1. Li₂NiFeO₄ (lithium nickel iron oxide) [#10]: DFT-HSE06 formation energy -1.69 eV per atom
2. Li₂CrMoO₄ (lithium chromium molybdenum oxide) [#26]: DFT-r2SCAN formation energy -2.12 eV per atom
3. CeRhGe (cerium rhodium germanide) [#62]: DFT-r2SCAN net magnetization 0.00 Bohr magnetons per atom
4. Cs₃CoBr₅ (cesium cobalt bromide) [#140]: r²SCAN+rVV10 calculated Eg^dir 2.05 eV
5. Rb₂NaMoF₆ (rubidium sodium molybdenum fluoride) [#123]: r²SCAN+U net magnetization 0.00 Bohr magnetons per atom
6. HfSeS [#156]: DFT (LDA) formation energy -1.47 eV per atom
7. KBaSb (potassium barium antimonide) [#62]: DFT-r2SCAN theoretical density 4.01 g/cm^3, cohesive energy per atom 2.79 eV per atom
8. Pb3Zn3WO6(PO4)2 [P321]: DD-RSH-CAM with spin-orbit coupling calculated bandgap difference (lowest direct − fundamental, DD-RSH-CAM) 0.07 eV
9. alpha-Fe2O3 [R-3c]: a study of an altermagnet's splitting in HSE06 (with r²SCAN+U+rVV10's k-mesh correction) mean AM spin splitting at the HSE06 level 0.075 eV
10. LiTlHgSe₂ (lithium thallium mercury selenide) [#119]: DFT-r2SCAN net magnetization 0.00 Bohr magnetons per atom
11. VMo₂C₃ (vanadium molybdenum carbide) [#194]: DFT-PBE theoretical density 7.66 g/cm^3, decomposition energy (negative if stable) 123 meV atom⁻¹, cohesive energy per atom 7.07 eV per atom, electronic density of states at the Fermi level N(EF) 0.59 per eV per atom
12. LaCrSe₃ (lanthanum chromium selenide) [#62]: DFT-r2SCAN current spin polarization along the optimal direction 0.0 %, largest altermagnetic band splitting 0.00 eV, mean altermagnetic band splitting 0.000 eV, energy of the lowest non-altermagnetic order relative to the lowest altermagnetic order -1.5 meV per magnetic atom
13. AgMg(SO₄)₂ [#12]: DFT-r2SCAN theoretical density 3.66 g/cm^3, decomposition energy (negative if stable) 11 meV atom⁻¹, cohesive energy per atom 4.34 eV per atom
14. Ac₂NiCoO₆ (actinium nickel cobalt oxide) [#123]: DFT-r2SCAN maximum local moment m_max 1.44 μB, net magnetization 0.30 T, abs((N_↑ − N_↓)/(N_↑ + N_↓)) at EF 50 %, E(lowest non-FM order) − E(FM) 17 meV per magnetic atom
15. Ba₂Sr₂Fe₄O₁₁ (barium strontium iron oxide) [#65]: r²SCAN+U calculated Eg^dir 0.89 eV
16. NaNi₂O₄ (sodium nickel oxide) [#12]: DFT-r2SCAN (remark: the magnetic order is undecided) maximum local moment m_max 0.48 μB, net magnetization 0.00 T, abs((N_↑ − N_↓)/(N_↑ + N_↓)) at EF 0.0 %, E(lowest non-FM order) − E(FM) -2 meV per magnetic atom
17. Be2PdS3 [P42/mmc]: DFT-r2SCAN formation energy -0.95 eV per atom
18. Fe3O4 [Imma]: DFT-HSE06 bandgap calculated with the HSE06 hybrid functional 0.84 eV
19. Ni₃S₂ (nickel sulfide) [#63]: DFT-r2SCAN theoretical density 6.64 g/cm^3; vs experiment: Ni3S2 (heazlewoodite, R32): density 5.87 g/cm³ (calculated from X-ray cell)
20. ordered Ga₀.₅Al₀.₅P [#26]: r²SCANh atomic volume 20.4 Å3/atom
21. BaBiO₃ (barium bismuth oxide) [#74]: DFT-r2SCAN formation energy -1.98 eV per atom
22. CsBaBi [F-43m]: r²SCAN+rVV10 atomic volume 53.9 Å3/atom
23. Pb₅Ti₂O₉ (lead titanium oxide) [#44]: r²SCAN+rVV10 shear modulus G 15 GPa, Young's modulus E 41 GPa
24. In2SeS [R3m]: DFT-r2SCAN atomic volume 29.1 Å3/atom
25. HgWO₄ (mercury tungsten oxide) [#15]: r²SCAN+rVV10 formation energy -1.74 eV per atom; vs experiment: formation enthalpy -937 kJ/mol (298 K)
26. LiYZr2O6 [Pmc21]: DFT-r2SCAN calculated band-gap energy 4.96 eV
27. Cs4ZnO3 [C2/c]: DFT-PBE atomic volume 28.2 Å3/atom
28. CsAgTe (cesium silver telluride) [#63]: DD-r²SCANH with spin-orbit coupling DD-r2SCANH minimum direct gap minus fundamental gap 0.36 eV
29. Co3Ni4Sn [Fmmm]: DFT-r2SCAN atomic volume 11.8 Å3/atom
30. Pt-Mn-Al compound Pt₂MnAl [#139]: DFT-r2SCAN atomic volume 14.5 Å3/atom
31. montroydite (HgO) [Pnma]: r²SCAN+D4 formation energy -0.43 eV per atom; vs experiment: formation enthalpy -90.83 kJ/mol, or -0.4707 eV/atom (yellow, orthorhombic, 298 K)
32. layered Li₂MnO₃ [#12]: r²SCAN+U shear modulus G 91.3 GPa, Young's modulus E 221 GPa